With r2SCAN, we obtain for HfTi3Si4 (space group Pmmm) (-2.25% uniaxial strain along [001]) a DOS near E$_F$ (about ±0.2 eV) of 0.515 states/eV per atom, an elastic strain energy of 4.296 meV per atom and an axial stress under uniaxial loading (tensile positive) of -3.976 GPa. With PBE, we obtain for MnPdNi$_6$ (space group #123) a DOS near E$_F$ (about ±0.2 eV) of 1.356 states/eV per atom, a DOS spin polarization near E$_F$ of -49.59 % and a maximum atom-resolved spin moment of 3.308 μ_B. With MS2, we obtain for AgNiCu$_2$ (space group #99) (remark: doubtful) a DOS near E$_F$ (about ±0.2 eV) of 0.516 states/eV per atom. With LAK, we obtain for Pd2GeIn (space group C222) a DOS near E$_F$ (about ±0.2 eV) of 0.443 states/eV per atom and a mean carrier speed at the Fermi energy of 6.376 10⁵ m/s. Calculations on HfZrCrN$_3$ (space group #44) with PBEsol (remark: doubtful) yield a DOS near E$_F$ (about ±0.2 eV) of 0.423 states/eV per atom. Calculations on HfNb$_2$N$_3$ (space group #164) (at 7.5 GPa) with optB88-vdW yield a DOS near E$_F$ (about ±0.2 eV) of 0.422 states/eV per atom. With PBEsol, we obtain for Fe2Pb (space group P63/mmc) a DOS near E$_F$ (about ±0.2 eV) of 0.956 states/eV per atom, a DOS spin polarization near E$_F$ of -62.75 % and a maximum atom-resolved spin moment of 2.650 μ_B. Calculations on Pt$_3$PdSi$_4$ (space group #6) (+1.5% biaxial strain in the (010) plane) with PBE yield a DOS near E$_F$ (about ±0.2 eV) of 0.246 states/eV per atom, an elastic strain energy of 4.027 meV per atom and an average in-plane stress (σ$_{xx}$ + σ$_{yy}$)/2 (tensile > 0) of 2.766 GPa. With r2SCAN, we obtain for B2 CuZn a DOS near E$_F$ (about ±0.2 eV) of 0.236 states/eV per atom, a mean carrier speed at the Fermi energy of 14.06 10⁵ m/s, a G$_{VRH}$ of 38.69 GPa, a Hill-averaged Young's modulus of 105.7 GPa, a stiffness matrix element C11 of 141.8 GPa and a stiffness matrix element C12 of 127.0 GPa. As measured, it has a shear modulus of 36.9 GPa (298 K, Hill average of single-crystal elastic constants, ultrasonic), a C11 of 129.1 GPa (single crystal) and a C12 of 109.7 GPa (single crystal). As measured, CuZn (bcc) has a Young's modulus of 98.067 GPa (polycrystal). Calculations on A15 Nb$_3$Au (-1% uniaxial strain along [111]) with r2SCAN (remark: doubtful: the average over energy may be far from the value at the Fermi level itself, and can even change the other way) yield a DOS near E$_F$ (about ±0.2 eV) of 1.396 states/eV per atom. With PBEsol, we obtain for Ac$_3$Ge (space group #194) (remark: doubtful) a DOS near E$_F$ (about ±0.2 eV) of 1.081 states/eV per atom. Calculations on Y$_2$PdInSi$_4$ (space group #123) with PBE+SOC yield a DOS near E$_F$ (about ±0.2 eV) of 0.458 states/eV per atom. With PBE, we obtain for WS3 (space group Imma) (+2% biaxial strain in the (010) plane, other dimensions held) a DOS near E$_F$ (about ±0.2 eV) of 0.563 states/eV per atom. With PBEsol, we obtain for VNiSi (space group #216) a DOS near E$_F$ (about ±0.2 eV) of 1.324 states/eV per atom, a mean carrier speed at the Fermi energy of 1.450 10⁵ m/s, a DOS spin polarization near E$_F$ of 77.56 %, a G$_{VRH}$ of 79.85 GPa, a Hill-averaged Young's modulus of 209.3 GPa and a stiffness matrix element C11 of 269.2 GPa. With LDA, we obtain for PtSeTe (space group #156) a DOS near E$_F$ (about ±0.2 eV) of 0.352 states/eV per atom. Calculations on rock salt niobium(IV) carbide (space group #225) with r2SCAN yield a DOS near E$_F$ (about ±0.2 eV) of 0.362 states/eV per atom and a mean carrier speed at the Fermi energy of 8.264 10⁵ m/s. Calculations on SnHgSeTe (space group #25) with LDA (VWN) yield a DOS near E$_F$ (about ±0.2 eV) of 0.214 states/eV per atom and a mean carrier speed at the Fermi energy of 6.620 10⁵ m/s. Calculations on Ga$_4$PbSi (space group #160) (+2% uniaxial strain along [0001]) with TPSS yield a DOS near E$_F$ (about ±0.2 eV) of 0.422 states/eV per atom. With PBE, we obtain for Hf2Mo2CN (space group Cmmm) (+2% biaxial strain in the (010) plane) a DOS near E$_F$ (about ±0.2 eV) of 0.643 states/eV per atom. With r2SCAN, we obtain for tungsten semicarbide (space group #162) (-1.2% biaxial strain in the (10-10) plane) a DOS near E$_F$ (about ±0.2 eV) of 0.538 states/eV per atom, an elastic strain energy of 7.095 meV per atom and an average in-plane stress (σ$_{xx}$ + σ$_{yy}$)/2 (tensile > 0) of -7.546 GPa. Calculations on Nb6AlSb (space group Pm-3) with WC yield a DOS near E$_F$ (about ±0.2 eV) of 1.346 states/eV per atom. With r2SCAN, we obtain for NbMo (space group #10) a DOS near E$_F$ (about ±0.2 eV) of 0.605 states/eV per atom. Calculations on MgSnSTe (space group #123) (at 4 GPa) with PBE (remark: doubtful) yield a DOS near E$_F$ (about ±0.2 eV) of 0.051 states/eV per atom. Calculations on NbTaC$_2$ (space group #123) (on the lattice of HfTaC2) with PBEsol yield a DOS near E$_F$ (about ±0.2 eV) of 0.349 states/eV per atom and a mean carrier speed at the Fermi energy of 8.312 10⁵ m/s.